epitaxial Al0.25Ga0.75N constrained to the in-plane lattice of its GaN(0001) substrate, Al atom (bonded to 1 H at 1.76 Å and 4 N at 1.93 to 2.00 Å; bonded to the added H; 0.9 Å into the Al0.25Ga0.75N from the interface at the N face (000-1) of GaN) at interstitial H (charge -1; 0.3 Å into the Al0.25Ga0.75N from the interface at the N face (000-1) of GaN) in a stack; PBEsol ΔSCF on HSE06 geometries (remark: atoms' shifts narrowly missed their lab check; one small model of the interface; the alloy is an ordered stand-in; the frozen core made Al's shifts 12% off in test molecules); initial-state component of the Al 2p binding-energy shift, referenced to the average peak position inside the pristine Al0.25Ga0.75N -0.53 eV; screening contribution to the Al 2p core-level shift, referenced to the average inside the Al0.25Ga0.75N without the defect -0.10 eV